{"compound": "RuCoIrNiSi8", "space_group": "No. 10", "method": "r²SCAN", "average volume per atom [Å³ per atom]": 13.8}
{"compound": "LiO (lithium peroxide)", "space_group": "No. 189", "method": "PBEsol", "cell parameter a [Å]": 5.325, "length of lattice vector c [Å]": 3.940}
{"compound": "NbW2MoSe8", "space_group": "No. 187", "system": "As at the Se position (site 3 of 4), substituted fraction x = 1/24", "method": "PBE+D3(BJ)", "cell parameter a [Å]": 3.316, "length of lattice vector c [Å]": 25.23, "average nearest-neighbor distance at the 3-coordinate dopant site [Å]": 2.548, "relative change in mean atomic volume [%]": -0.437}
{"compound": "MgZnSiO4", "space_group": "No. 74", "system": "neutral Zn vacancy, pure-element reservoirs, 28-atom supercell", "method": "r²SCAN+D4", "formation energy E_f [eV]": 5.47}
{"compound": "MgAl2", "space_group": "No. 65", "system": "neutral B at an interstitial site, 36-site supercell, μ_Mg at the Mg-rich limit", "method": "PBE", "formation energy E_f [eV]": 0.95}
{"compound": "InGaTe2", "space_group": "No. 10", "system": "neutral O at an interstitial site, 24-atom host supercell", "method": "PBE", "largest host-atom relaxation distance [Å]": 0.536}
{"compound": "NbWMo2S8", "space_group": "P1", "method": "GFN1-xTB (tight binding)", "D(E) averaged from about 0.4 eV below to about 0.4 eV above EF [states/eV per atom]": 0.321}
{"compound": "(100)-oriented Ag2PdSn surface", "space_group": "No. 59", "system": "film thickness 4.6 Å", "method": "LDA", "γ_surf [J/m2]": 1.06}
{"compound": "SnSiGe2O8", "space_group": "No. 3", "method": "PBEsol", "low-frequency dielectric constant": 14.5}
{"compound": "Zn4SnSiO8", "space_group": "No. 216", "system": "N at the O position (1-fold site), substituted fraction x = 1/32", "method": "MACE-MPA-0 (machine-learned potential)", "energy of substitution [eV]": 4.02}
{"compound": "Ta3HfNbC5", "space_group": "No. 8", "method": "PBEsol", "average volume per atom [Å³ per atom]": 11.6}
{"compound": "stishovite (silica)", "space_group": "No. 136", "system": "(001) surface, film thickness 8.1 Å", "observed": "SiO2 (phase not stated): electron affinity 0.9 eV", "method": "PBEsol", "electron affinity [eV]": 4.27}
{"compound": "La3Rh3SnSb2", "space_group": "No. 38", "method": "r²SCAN", "remark": "doubtful: it includes the strain energy of another functional's geometry", "formation energy per atom [eV/atom]": -1.04}
{"compound": "TiSiC2", "space_group": "P3m1", "method": "PBE", "average volume per atom [Å³ per atom]": 11.8}
{"compound": "Bi", "system": "(11-20) film, about 14 Å thick, with As for the outermost Bi", "method": "PBEsol", "workfunction [eV]": 4.48}
{"compound": "MgZnF4", "space_group": "No. 65", "system": "neutral Mg vacancy, 24-atom simulation cell, -2% equibiaxial strain parallel to (001), a {001} plane of the underlying tetragonal lattice", "method": "PBE+D3", "computed maximum gap around the Fermi energy [eV]": 5.276, "computed HOMO-LUMO gap [eV]": 0.000}
{"compound": "Te2Se", "space_group": "C2", "system": "(100) surface, 14.4 Å film", "method": "LDA+SOC", "remark": "doubtful: it includes the strain energy of another functional's geometry", "γ_surf [J/m2]": 0.31}
{"compound": "CdZn5S3Se3", "space_group": "No. 156", "system": "Sb at the S position (site 2 of 3), substituted fraction x = 1/9", "method": "r²SCAN", "remark": "doubtful: the moment doesn't fit the electron count, so bands are partly filled on this k-mesh", "computed maximum gap around the Fermi energy [eV]": 1.163, "computed HOMO-LUMO gap [eV]": 0.000}
{"compound": "CdZn4O5", "space_group": "No. 8", "system": "neutral O vacancy (site 4 of 5), 30-atom host supercell", "method": "PBEsol", "mean outward relaxation of the nearest neighbours around the defect [Å]": -0.173, "largest host-atom relaxation distance [Å]": 0.303}
{"compound": "Cr (chromium)", "system": "(001) thin film, ≈10-Å-thick layer", "method": "r²SCAN", "remark": "doubtful", "D(E) averaged from about 0.2 eV below to about 0.2 eV above EF [states/eV per atom]": 1.218}
{"compound": "TlAg", "space_group": "No. 221", "method": "PBE", "remark": "doubtful", "D(E) averaged from about 0.4 eV below to about 0.4 eV above EF [states/eV per atom]": 0.343, "mixing enthalpy (reference states: Tl and Ag, both in space group Im-3m) [meV per atom]": 122.5}
{"compound": "(110)-oriented cubic boron phosphide surface", "system": "film thickness 8.0 Å", "method": "PBE", "average distance from each atom to its closest neighbor [Å]": 1.928, "height difference between the highest and lowest nuclei in the film [Å]": 6.718, "minimum distance between any two atoms [Å]": 1.898}
{"compound": "(001)-oriented orthorhombic nickel monosilicide surface", "space_group": "No. 62", "system": "film thickness 8.3 Å", "method": "PBEsol", "D(E) averaged from about 0.2 eV below to about 0.2 eV above EF [states/eV per atom]": 0.475}
{"compound": "Ni6PGa2", "space_group": "P-62m", "method": "PBE", "formation energy per atom [eV/atom]": -0.40}
{"compound": "InAs (indium arsenide)", "system": "(110) thin film, ≈11-Å-thick layer", "method": "PBE", "ionization energy [eV]": 4.57}
{"compound": "(10-10)-oriented α-Na2MgPb surface", "system": "film thickness 8.9 Å", "method": "SevenNet-l3i5+D3(BJ) (machine-learned potential)", "γ_surf [J/m2]": 0.59}
{"compound": "(010)-oriented ThReB4 surface", "space_group": "No. 65", "system": "film thickness 14.3 Å", "method": "PBEsol", "γ_surf [J/m2]": 2.57}
{"compound": "vacancy-ordered double perovskite rubidium hexachlorotellurate", "system": "neutral Te vacancy, pure-element reservoirs, 36-atom supercell", "method": "TPSS", "remark": "doubtful: it includes the strain energy of another functional's geometry", "formation energy E_f [eV]": 6.54}
{"compound": "InGaAsSb", "space_group": "No. 25", "system": "Zn at the Ga position, substituted fraction x = 1/8", "method": "r²SCAN", "cell parameter a [Å]": 4.287, "b [Å]": 4.327, "length of lattice vector c [Å]": 6.158, "average nearest-neighbor distance at the 4-coordinate dopant site [Å]": 2.564, "relative change in mean atomic volume [%]": -0.468}
{"compound": "SnSi5Ge6", "space_group": "No. 156", "system": "neutral Ge vacancy (site 5 of 6), 36-atom host supercell", "method": "PBE", "net spin magnetisation per cell [Bohr magnetons]": 0.000, "maximum atom-resolved spin moment [Bohr magnetons]": 0.000}
{"compound": "(001)-oriented tetragonal zinc diphosphide surface", "system": "film thickness 18.4 Å", "method": "PBEsol", "electron affinity [eV]": 3.64}
{"compound": "(110)-oriented B2 PdCu surface", "system": "film thickness 12.8 Å", "method": "LDA", "remark": "doubtful: it includes the strain energy of another functional's geometry", "γ_surf [J/m2]": 1.90}